DFT results

Within rev-vdW-DF2, TiTaCr4 [F-43m] is found to have a DOS within ~0.2 eV of E$_{F}$ of 0.663 states/eV per atom.
monoclinic La$_{2}$CoAg [P2$_{1}$/m] was studied in r²SCAN, where its DOS within ~0.2 eV of E$_{F}$ equals 0.700 states/eV per atom.
Within MS-PBEl, NbCo4Al [F-43m] is found to have a DOS within ~0.2 eV of E$_{F}$ of 1.118 states/eV per atom.
WNi7 [P-6m2] was studied in rVV10 (remark: doubtful: the average over energy may be far from the value at the Fermi level itself, and can even change the other way), where its DOS within ~0.2 eV of E$_{F}$ equals 0.951 states/eV per atom.
Within GGA-PBEsol, orthorhombic Cr$_{2}$B$_{3}$ [Cmcm] (+1% uniaxial strain along [010]) is found to have a DOS within ~0.2 eV of E$_{F}$ of 0.621 states/eV per atom, an elastic strain energy of 1.188 meV/atom and a uniaxial stress σ (positive in tension) of 5.407 GPa.
orthorhombic Ru$_{3}$Pt$_{5}$ [Cmmm] was studied in mBEEF, where its DOS within ~0.2 eV of E$_{F}$ equals 1.285 states/eV per atom.
tetragonal Ti$_{2}$Fe [I4/mmm] (+0.5% biaxial strain in the (110) plane) was studied in GGA-PBEsol, where its DOS within ~0.2 eV of E$_{F}$ equals 1.188 states/eV per atom, its Fermi velocity averaged over the Fermi surface equals 2.471 10⁵ m/s, its elastic strain energy equals 0.209 meV/atom and its mean in-plane stress (negative in compression) equals 1.103 GPa.
Within GGA-PBEsol, cubic ScSi$_{2}$ [Fm-3m] is found to have a DOS within ~0.2 eV of E$_{F}$ of 0.495 states/eV per atom, a Fermi velocity averaged over the Fermi surface of 7.585 10⁵ m/s and an energy relative to the Cmcm phase of 660.5 meV/atom.
rhombohedral CuHfF$_{6}$ [R-3m] (on the lattice of MnHfF6) was studied in TM, where its DOS within ~0.2 eV of E$_{F}$ equals 0.934 states/eV per atom.
cubic MoMnFeGa [F-43m] was studied in WC, where its DOS within ~0.2 eV of E$_{F}$ equals 0.316 states/eV per atom and its Fermi velocity averaged over the Fermi surface equals 2.627 10⁵ m/s.
cubic ScNi$_{4}$Zn [F-43m] (+0.75% biaxial strain in the (001) plane) was studied in r²SCAN, where its DOS within ~0.2 eV of E$_{F}$ equals 0.590 states/eV per atom, its elastic strain energy equals 1.086 meV/atom and its mean in-plane stress (negative in compression) equals 1.839 GPa.
monoclinic Zr$_{2}$Ta$_{2}$C$_{3}$ [C2/m] was studied in BLYP, where its DOS within ~0.2 eV of E$_{F}$ equals 0.321 states/eV per atom.
Within GGA-PBEsol, trigonal Cd$_{2}$SnS$_{2}$Te [P3m1] is found to have a DOS within ~0.2 eV of E$_{F}$ of 0.128 states/eV per atom.
tetragonal V$_{2}$Si [I4/mcm] was studied in SG4, where its DOS within ~0.2 eV of E$_{F}$ equals 1.100 states/eV per atom.
Within MS-PBEl, hexagonal Ti$_{4}$CdSiC$_{2}$ [P-6m2] is found to have a DOS within ~0.2 eV of E$_{F}$ of 0.404 states/eV per atom.
tetragonal Ru$_{2}$PtAl$_{3}$ [P4/mmm] (at 20 GPa) was studied in rMGGAC, where its DOS within ~0.2 eV of E$_{F}$ equals 0.352 states/eV per atom.